We ran RPBE on W diffusion along the Σ3 (112)[1-10] symmetric tilt grain boundary in bcc Mo (remark: the same calculation in r2SCAN missed its lab check) and found that its segregation energy referenced to the solute's lowest-energy site in bulk Mo (negative values favor segregation) is 0.00 eV.